First-principles data

[r2SCAN+U] Cl6KTl2U [C2/m, no. 12]: energy above hull (E_hull) = 42 meV atom⁻¹, D_calc = 4.37 g/cm^3
[DFT-r2SCAN] AuBiNi [F-43m, no. 216]: V/N = 20 Å³/atom
[r2SCAN+rVV10] CeK4Se8Y3 [R-3m, no. 166]: electron effective mass in the ab plane = 0.69 m_e, conduction-band effective mass along c = 0.89 m_e
[DFT-r2SCAN] IrLaPdY [F-43m, no. 216]: nearest-neighbour La–Ir distance = 3.07 angstrom, nearest-neighbour Y–Ir distance = 3.07 angstrom, nearest-neighbour Y–Pd distance = 3.07 angstrom
[DFT-r2SCAN] GaPdY [P-6m2, no. 187]: Vzz at the Ga nucleus = 11.9 ×10²¹ V/m², Ga quadrupolar asymmetry parameter ηQ = 0.00, magnitude of the Ga quadrupole coupling constant = 49.0 MHz, highest-frequency Ga NQR line = 24.5 MHz
[DFT-r2SCAN] BiO6Sr3 [P21/c, no. 14]: magnetic polarization J = 0.072 T, Fermi-level spin polarization = -98 %
[r2SCAN+U] Ba4Mn2O10Pt [Cmce, no. 64]: bulk elastic modulus = 106 GPa
[r2SCAN+rVV10 shifted to the HSE06 gap] Pb6S5Se [C2/m, no. 12]: zero-frequency electronic refractive index = 3.77, ion-clamped dielectric constant = 14.2, refractive index at 589 nm = 4.63, long-wavelength birefringence = 0.004, birefringence value (Δn) at λ = 589 nm = 0.011, energy at which direct absorption first reaches 1 per micrometre = 0.94 eV
[r2SCAN+rVV10] LaSn2Te4 [Cmcm, no. 63]: imaginary part of the interband dielectric function at 3 eV = 21, imaginary part of the interband dielectric function at 5 eV = 5.8
[DFT-r2SCAN] Al5Mn2 [C2/m, no. 12]: mean Mn Bader volume = 17.1 Å3, mean Al Bader volume = 13.5 Å3
[DFT-r2SCAN] B2Ca2InRh5 [P4/mbm, no. 127]: optical reflectivity R at 450 nm = 42 %, optical reflectivity R at 550 nm = 46 %, optical reflectivity R at 633 nm = 50 %, optical reflectivity R at 650 nm = 50 %
[DFT-r2SCAN] Cu5In2Mg [P4/mmm, no. 123] (remark: metallic, and in good metals electrons carry most of the heat): K/G = 2.96, longitudinal speed of sound = 4.38 km s⁻¹, vt = 2.11 km s⁻¹, Debye velocity = 2.37 km s⁻¹, Debye temperature = 288 K, amorphous limit of the lattice thermal conductivity = 0.80 W/m-K
[DFT-r2SCAN] BaGe2In2 [P-3m1, no. 164]: second-order elastic constant C11 = 97.0 GPa, second-order elastic constant C12 = 23.1 GPa, second-order elastic constant C13 = 25.0 GPa, second-order elastic constant C33 = 78.8 GPa, second-order elastic constant C44 = 20.2 GPa, second-order elastic constant C14 = 4.8 GPa
[DFT-r2SCAN] Ge3NbSr [P63/mmc, no. 194]: L* (CIELAB colour) = 75, colour parameter a* = 4, b* value = 0.00, chroma C* = 4
[r2SCAN+rVV10] Br2I2Rb2Sn [I4/mmm, no. 139]: electron DOS mass mde = 0.69 m_e, 300 K effective density of conduction-band states NC = 1.4e+19 per cm³, energy separation between the two lowest conduction bands = 0.00 eV, mh* = 0.16 m_e, mh* (DOS) = 0.60 m_e, effective DOS Nv (T = 300 K) = 1.2e+19 per cm³
[r2SCAN with spin–orbit coupling] LaMnRuSi2 [I-4m2, no. 119]: MAE/V = 2.25 MJ/m³, magneto-crystalline anisotropy energy E_MCA = 1.2 meV per magnetic atom, anisotropy field = 16 T, magnetic hardness parameter √(K/(μ₀M_s²)) = 4.69, theoretical (BH)_max = 26 kJ/m³, spin magnetization = 0.36 T
[DFT-r2SCAN] CdF4K2 [Pbam, no. 55]: conduction-band effective mass along c = 0.54 m_e, effective electron mass in the b direction = 0.62 m_e, electron effective mass along [100] = 0.67 m_e
[DFT-HSE06] FrLi2I3 [P-4m2]: calculated energy gap = 4.9 eV
[DFT-r2SCAN] Ca2RhIrGe2 [Ibam]: imaginary part of the interband dielectric function at 3 eV = 9.4, imaginary part of the interband dielectric function at 5 eV = 7.1
[DFT-r2SCAN] LaIrSb [P-62m]: calculated energy gap = 0.0 eV
[DFT-r2SCAN] Ca3Cm2Sb3O14 [P-1, no. 2]: net magnetic moment = 13 μB per formula unit, magnetic polarization J = 0.52 T, Fermi-level spin polarization = 100 %
[r2SCAN+U+rVV10] I6MnNa2Sn [R3, no. 146]: V/N = 36 Å³/atom
[r2SCAN+rVV10] CuKP2Se5 [P21/c, no. 14]: effective hole mass along a direction tilted 11° from the normal to the b–c plane = 2.1 m_e, b-axis hole effective mass = 2.1 m_e, mh* (11° from c) = 5.5 m_e
[DFT-HSE06] F6HgV [R-3, no. 148]: calculated energy gap = 3.2 eV
[DFT-r2SCAN] Ag2AuBa3Sr3 [P-62m, no. 189]: site-resolved magnetic moment (Ba) = 0.07 Bohr magnetons, site-resolved magnetic moment (Sr) = 0.04 Bohr magnetons, site-resolved magnetic moment (Ag) = 0.03 Bohr magnetons
[r2SCAN+rVV10] BiK3Np2Se6 [C2/m, no. 12], 237Np Mössbauer parameters: Np isomer shift relative to NpAl2 = 24 mm/s
[DFT-r2SCAN] europium(II) fluoride [Fm-3m, no. 225]: net magnetization = 2.3 Bohr magnetons per atom
[r2SCAN+rVV10] ordered AuTe0.5S0.5 [Cm, no. 8]: ρλ along the worst axis = 461 ×10⁻¹⁶ Ω m²
[r2SCAN with spin–orbit coupling] C6H8Ag5N3O11S2 [C2/m, no. 12]: valence-band spin-splitting energy = 0.00 meV, spin-splitting parameter α of the valence band = 0.00 eV Å, spin splitting of the conduction band = 0.00 meV, k-linear conduction-band spin-splitting coefficient = 0.00 eV Å
[DFT-HSE06] ZnCr3(SO4)6 [R3]: maximum magnitude of the atomic-sphere moment μ(Cr) = 2.46 Bohr magnetons
[DFT-r2SCAN] Ca2Ir2Sb [C2/c, no. 15]: volume-normalised absorption cross-section of a small spherical particle in water over 400–700 nm = 14 μm²/μm³, volume-normalised absorption cross-section of a small spherical particle in water over 700–1350 nm = 6.1 μm²/μm³
[DFT-r2SCAN] Co3Hf4Ru [I4/mmm, no. 139]: real part ε1 of the complex permittivity for 633 nm light = 10, Im(ε) at 633 nm = 14